Q: What does optB88-vdW//r²SCAN+rVV10 give for the reaction [C2H5O]* + Hf(NMe2)4 → NMe2* + [C2H5O]Hf(NMe2)3 (Hf(NMe2)4 = tetrakis(dimethylamido)hafnium) at a full inhibitor layer of ethanol (bound by EtOH → C2H5O* + ½ H2; 4.7 per nm²) on clean Cu(111) surface (1.48 nm² supercell) (remark: not checked against measurements; from a constrained structure, not a true saddle; the top may be a constrained point on the way into the layer)?
A: The ETS relative to the separated reactants is -0.17 eV.

Q: What does optB88-vdW//r²SCAN+rVV10 give for the reaction Mo(PhEt)2 → C16H19Mo* + H* (by C-H scission; Mo(PhEt)2 = bis(ethylbenzene)molybdenum) at a full inhibitor layer of aniline (bound by aniline → C6H6N* + ½ H2; 2.7 per nm²) on clean W(110) surface (1.48 nm² supercell) (remark: not checked against measurements; a structure isn't fully relaxed)?
A: The ETS relative to the separated reactants is 0.28 eV, the inhibitor-induced shift in transition-state energy (inhibited minus uninhibited surface, each at its best site) is 3.17 eV and the energy change of reaction from isolated reactants to adsorbed products is -0.70 eV.

Q: What does HSE06-D3(BJ)//r²SCAN+rVV10 give for the reaction O-H* + HfCp(NMe2)3 → O-Hf(NMe2)3* + CpH (HfCp(NMe2)3 = (cyclopentadienyl)tris(dimethylamido)hafnium) on wurtzite CoO(0001) with 5.7 bridging OH per nm² (a model of cobalt's native oxide) (1.40 nm² cell) (remark: r2SCAN+rVV10 missed its lab check on barriers; a higher saddle may lie on the way; a lower path may exist)?
A: The ETS relative to the separated reactants is -0.73 eV.

Task: estimate the rev-vdW-DF2//r²SCAN+rVV10 result for the reaction O-H* + HfCl4 → O-HfCl3* + HCl at a full inhibitor layer of benzotriazole (bound by benzotriazole + OH* → C6H4N3* + H2O; 4.2 per nm²), less one molecule per cell, on amorphous HfO2 with 6.7 OH per nm² (1.19 nm² cell) (remark: not checked against measurements; an unconfirmed saddle; one patch of a glass that a learned potential made).
Answer: ETS relative to the separated reactants 0.24 eV, barrier height measured from the adsorbed state 1.12 eV and inhibitor-induced shift in transition-state energy (inhibited minus uninhibited surface, each at its best site) 1.55 eV

Q: What does optB88-vdW//r²SCAN+rVV10 give for the reaction O-[C3H9Si]* + MoCl5 → O-MoCl4* + [C3H9Si]Cl at a full inhibitor layer of (dimethylamino)trimethylsilane (bound by SiMe3(NMe2) + H* → SiC3H9* + C2H7N; 2.8 per nm²) on hydroxylated wurtzite ZnO(0001), with 5.6 bridging OH per nm² (1.44 nm² cell) (remark: not checked against measurements; a surface atom is drawn up, over an unknown barrier; may be too low, as electrons probably enter the slab's coarsely sampled conduction band; other bonds change too; the polar slab has an unscreened field; the top may be a constrained point on the way into the layer)?
A: The ETS relative to the separated reactants is 1.00 eV.

Q: What does rev-vdW-DF2//r²SCAN+rVV10 give for the reaction [CH3S]* + Mo(CO)6 → [CH3S]Mo(CO)5* + CO at a full inhibitor layer of methanethiol (bound by MeSH → CH3S* + ½ H2; 6.2 per nm²) on bare TiN(100) (1.78 nm² cell) (remark: not checked against measurements; from a constrained structure, not a true saddle)?
A: The ETS relative to the separated reactants is 1.33 eV and the barrier height measured from the adsorbed state is 1.66 eV.

Q: What does rev-vdW-DF2//r²SCAN+rVV10 give for the reaction C8H17S* + H2 → OctSH + H* at a full inhibitor layer of 1-octanethiol (bound by OctSH → C8H17S* + ½ H2; 5.7 per nm²) on clean Ru(0001) surface (1.57 nm² supercell) (remark: r2SCAN+rVV10 missed its lab check on layers' densities and losses; a lower path may exist)?
A: The ETS relative to the separated reactants is 0.85 eV and the largest on-path barrier, referenced to a local minimum along the path is 1.34 eV.

Q: What does HSE06-D3(BJ)//r²SCAN+rVV10 give for the reaction Ru(tmm)(CO)3 → Ru(tmm)(CO)2* + CO (Ru(tmm)(CO)3 = tricarbonyl(trimethylenemethane)ruthenium) at a full inhibitor layer of aniline (bound by aniline → C6H6N* + H*; 2.7 per nm²), less one molecule per cell, on clean amorphous Al₂O₃ (1.11 nm² supercell) (remark: not checked against measurements; an unconfirmed saddle; one patch of a glass that a learned potential made)?
A: The ETS relative to the separated reactants is 1.01 eV, the barrier height measured from the adsorbed state is 2.10 eV and the inhibitor-induced shift in transition-state energy (inhibited minus uninhibited surface, each at its best site) is 1.13 eV.

Q: What does rev-vdW-DF2//r²SCAN+rVV10 give for the reaction [C4H9O3P]H* + Ru(EtCp)2 → [C4H9O3P]Ru(EtCp)* + EtCpH (Ru(EtCp)2 = bis(ethylcyclopentadienyl)ruthenium) at a full inhibitor layer of butylphosphonic acid (bound by BuPO3H2 → PC4H10O3* + ½ H2; 5.4 per nm²) on bare Co(0001) (1.47 nm² cell) (remark: not checked against measurements; from a constrained structure, not a true saddle)?
A: The ETS relative to the separated reactants is 7.67 eV and the barrier height measured from the adsorbed state is 8.11 eV.

Task: estimate the r²SCAN+rVV10 result for the reaction O-H* + NiCp2 → O-Ni(C5H5)* + CpH (NiCp2 = bis(cyclopentadienyl)nickel) on amorphous SiO₂ with 4.1 OH/nm² (1.45 nm² supercell) (remark: this method missed its lab check on barriers; one patch of a glass that a learned potential made; the reference surface relaxed to a lower form; the slab has a lower form).
Answer: ETS relative to the separated reactants 0.21 eV

Q: What does optB88-vdW//r²SCAN+rVV10 give for the reaction O-H* + Hf(NMe2)4 → O-Hf(NMe2)3* + HNMe2 (Hf(NMe2)4 = tetrakis(dimethylamido)hafnium) at a full inhibitor layer of aniline (bound by aniline + OH* → C6H6N* + H2O; 3.3 per nm²) on hydroxylated hexagonal La₂O₃(0001) (10.0 OH/nm²) (1.20 nm² supercell) (remark: not checked against measurements; a higher saddle may lie on the way; an unconfirmed saddle; the slab has a lower form; the surface has many forms, and lower ones may exist)?
A: The ETS relative to the separated reactants is 1.12 eV, the barrier height measured from the adsorbed state is 2.14 eV and the inhibitor-induced shift in transition-state energy (inhibited minus uninhibited surface, each at its best site) is 2.72 eV.

Q: What does optB88-vdW//r²SCAN+rVV10 give for the reaction Al(iBu)3 → C12H26Al* + H* (by C-H scission; Al(iBu)3 = triisobutylaluminium) at a full inhibitor layer of aniline (bound by aniline → C6H6N* + ½ H2; 2.6 per nm²) on clean Mo(110) surface (1.54 nm² supercell) (remark: not checked against measurements; from a constrained structure, not a true saddle)?
A: The ETS relative to the separated reactants is 2.06 eV, the barrier height measured from the adsorbed state is 3.38 eV and the inhibitor-induced shift in transition-state energy (inhibited minus uninhibited surface, each at its best site) is 4.12 eV.